DFT results

## hydroxylated wurtzite ZnO(0001) (5.6 bridging OH/nm²), surface Zn atom (bonded to 3 O, and to O of the adsorbate; 1.3 Å below the adsorbate-free surface's top heavy atom; one of 2 alike) beside intact adsorbed CO2, surface coverage 0.92 nm⁻²
r2SCAN on r2SCAN+rVV10 geometries results
remark: the slab has an unscreened polarization field; a bond of the surface opens
Bader charge of Zn (ground state): 1.29 e
Bader charge of Zn (with the core hole, counting its charge): 1.88 e
range of the initial-state Zn 2p3/2 shifts over the like atoms (highest less lowest): 0.08 eV